DFT results

PBE0-D3(BJ) on r2SCAN+rVV10 geometries run on amorphous SiO2 with one OH group to six Si (modelled as Si36O75H6), reaction Si-OH + NH3 → Si-NH2 + H2O of one molecule with one Si-OH bond, at one 1.61 Å bond picked as typical, with the attacked Si bonded to 4 O, and the leaving O to 1 H and 1 Si at an angle of 119° to the bond (remark: the same calculation in r2SCAN+rVV10 missed its lab check on reaction energies; the glass is a bond-switching model) finished: energy change on reaction (starting from the free gas and the empty glass, by-product lost to the gas phase, negative if energetically favoured) = 0.37 eV
ωB97X-D3(BJ) run on gaseous Bi(vinyl)2, name: divinylbismuth finished: distance from the bismuth centre to a ligand carbon atom = 2.197 Å, C-Bi-C bond angle = 94 deg
DFT (PBEsol) run on tantalum at the Σ13 (31-40)[0001] symmetric tilt boundary of hexagonal close-packed Ru, areal solute density 1/0.83 nm⁻² (remark: only its sign in r2SCAN was checked against measurements) finished: change in ideal work of separation per segregant atom, Rice-Wang thermodynamic model, segregant remaining at its as-fractured site (negative if embrittling) = 0.52 eV
rev-vdW-DF2 run on AlBr* → Al* + Br* on Mo(111) (remark: this method missed its lab check) finished: activation energy (Ea) relative to the adsorbed reactant state = 0.07 eV, transition-state energy relative to the gas-phase reactant = -3.57 eV
HISS run on β-Si3N4, silicon-site iridium, N↑ − N↓ equivalent to 0 μB at q = -3 and 1 μB at q = -4 (remark: an unsure charge correction) finished: generalized coordinate change ΔQ, charge states -3/-4 = 4.34 amu^½ Å, largest atomic displacement between the -3 and -4 charge states = 0.26 Å
vdW-DF2 run on F2 adsorbed on bare W(110), coverage 0.88 per nm², reacted: split into 2 × F (on W), 1 F-F bond opened finished: closest bonding distance of adsorbate F to surface W = 2.18 Å
LAK on r2SCAN geometries run on low-density a-InGaZnO4 model with ρ = 5.24 g·cm⁻³, In atom (neighbours O at 2.05, 2.07, 2.08, 2.10 and 2.30 Å; nearest metal In at 3.39 Å; 5.14 Å from the defect) at an O vacancy (charge +1; the missing O was bonded to 2 In and 1 Ga; nearest metals In at 1.9 Å, In at 2.0 Å, Ga at 2.1 Å, Ga at 2.9 Å and In at 3.5 Å) (remark: not checked against measurements; a learned potential made the glass; the isotropic part lacks core polarization; this form is never the stable one in HSE06) finished: isotropic hyperfine constant A_iso of ¹¹⁵In = 64.0 MHz, principal ¹¹⁵In hyperfine coupling constant of least magnitude = 60.1 MHz, ¹¹⁵In hyperfine coupling tensor principal component (intermediate in magnitude) = 60.6 MHz, A_max(¹¹⁵In) (hyperfine principal value of largest magnitude) = 71.3 MHz
r2SCAN-D4//PBE0-D3(BJ) run on gas-phase reaction LaCp3 + HF → LaCp2F + CpH (remark: not checked against measurements) finished: 298 K reaction enthalpy = -17.1 kJ mol⁻¹
LDA on r2SCAN+rVV10 geometries run on B_Al substitutional defect at the 180° DW on (21-30) in wz-AlN, +4% biaxial basal-plane strain, IDB* whose step shifts kinks spaced 2½ cells apart, defect in charge state 0, 83 Å² of boundary per defect (remark: not checked against measurements) finished: barrier to the wall stepping through the defect in the more favourable direction = 0.546 eV, energy barrier for the domain wall to step through the defect in the harder direction = 0.570 eV, ΔE_barrier for the DW to pass the defect, overall, easier direction = 0.681 eV, overall barrier to wall passage through the defect, higher-barrier direction = 0.690 eV, barrier to domain-wall motion in the defect-free reference, same wall area = 0.598 eV
PBE0-D3(BJ)//ωB97X-D3(BJ) run on gas-phase electron-impact dissociative ionization HCNH + e⁻ → H⁺ + HCN + 2e⁻, parent molecule: iminomethyl radical (remark: not checked against measurements) finished: thermodynamic threshold energy at 0 K = 14.61 eV
LAK ΔSCF on r2SCAN geometries run on Ga2O3 in the amorphous phase, O atom (neighbours Ga at 1.87 Å (which has 4 O), Ga at 1.89 Å (4 O), Ga at 1.90 Å (5 O); 2.65 Å from the defect) at an O vacancy (charge 0; the missing O was bonded to 3 Ga; nearest metals Ga at 1.5 Å, Ga at 1.6 Å, Ga at 2.5 Å, Ga at 3.3 Å and Ga at 3.3 Å) (remark: not checked against measurements; a learned potential made the glass) finished: XPS chemical shift ΔEb of the O 1s level relative to its mean in the defect-free film = 0.55 eV
r2SCAN with semicore states run on amorphous oxide with a metal composition of In:Ga:Zn = 3:1:2, Zn atom (bonded to 4 O at 1.90 to 1.99 Å), pristine, quenched model 6 (remark: such values missed their lab check; a learned potential made the glass; the sign means little, as η is near 1) finished: zinc-67 quadrupolar coupling C_Q = 15.6 MHz
DFT (PBEsol) run on antipolar orthorhombic (Pbca) HfO2 co-doped with 12.5 cat.% Al and 12.5 cat.% Ta, zero stress, one Hf24Al4Ta4O64 special quasirandom structure (SQS) (remark: not checked against measurements) finished: shortest pseudocubic lattice parameter = 4.929 Å, second-longest pseudocubic lattice parameter = 5.002 Å, largest of the three pseudocubic cell lengths = 5.160 Å
DFT (PBEsol) run on α-cristobalite SiO2(101) with 4.9 single silanols per nm², band of the skeletal bend at C bonded to three C and N (mixed with the skeletal bend at Mo bonded to three N and O; rock of CH3 bonded to C; the 2nd highest in wavenumber of 3 such; one mode per cell) at the reacting site after the step O-H* + Mo(NtBu)2(NMe2)2 → O-Mo(NtBu)2(NMe2)* + HNMe2, 1.6 nm² cell (remark: not checked against measurements; the product may have lower forms) finished: per-cell infrared absorption intensity for light polarized normal to the surface = 1.0 km/mol
HSE06 on r2SCAN geometries run on amorphous gallium zinc oxide with an atomic Ga:Zn ratio of 5:1, O atom (neighbours Ga at 1.87 Å (which has 4 O), Ga at 1.91 Å (4 O), Ga at 2.07 Å (5 O); H at 2.00 Å; 2.0 Å from the defect) at interstitial H (charge 0; as H on metal; nearest metals Ga at 2.0 Å, Ga at 2.1 Å, Ga at 2.3 Å, Ga at 2.5 Å and Ga at 3.0 Å) (remark: a learned potential made the glass; this form is never the stable one in HSE06) finished: isotropic component of the ¹⁷O hyperfine tensor = -55.0 MHz, principal ¹⁷O hyperfine coupling constant of smallest magnitude = -27.0 MHz, ¹⁷O HFC tensor principal value of intermediate magnitude = -28.0 MHz, ¹⁷O hyperfine principal value (largest in magnitude) = -111 MHz
r2SCAN+rVV10 run on (111) surface of silicon with one H atop every top-layer Si atom, etch step (*Si)SiCl3 + H(g) → *Si• + SiHCl3(g) (H• breaking the last Si-Si back bond), cell area 1.15 nm² (remark: this method missed its lab check on barriers; no saddle was found; semilocal DFT tends to lower or remove radicals' barriers) finished: reaction barrier with respect to the path's starting point = 0.00 eV, overall activation energy with desorption included, taken as the largest climb from any state to a later one = 0.29 eV